crystal & case & method & remark & result \\
\hline
reaction of HF with Si(OSiH3)F2–OSiH3 (model compound for SiO2) that cleaves the Si–O linkage in aqueous solution & associative pathway, 2 additional explicit waters, etchant concentration 1 mol/L & PBE0-D3(BJ)/SMD//B3LYP-D4 & this method missed its lab check; rough, as its top isn't a saddle & free energy of activation ΔG_act (25 °C, max. rise from reactants or any prior minimum) 46.3 kJ/mol; log10(k_Eyring/s⁻¹) per bond at 25 °C with 1 mol/L etchant 4.7 \\
a-GaZnO (Ga:Zn = 2:1) & O atom (neighbours Ga at 1.83 Å (which has 3 O), Ga at 1.86 Å (4 O), Zn at 2.07 Å (4 O); 2.69 Å from the defect) at an O vacancy (charge +1; the missing O was bonded to 3 Ga; nearest metals Ga at 1.6 Å, Ga at 1.9 Å, Ga at 2.2 Å, Zn at 3.4 Å and Ga at 3.5 Å) & LAK on r2SCAN geometries & not checked against measurements; a learned potential made the glass; this form is never the stable one in HSE06 & isotropic ¹⁷O hyperfine constant a_iso -46.5 MHz; principal ¹⁷O HFCC (smallest in magnitude) -31.3 MHz; intermediate-magnitude principal component of the oxygen-17 hyperfine interaction -32.0 MHz; ¹⁷O HFC tensor principal value of greatest magnitude -76.1 MHz \\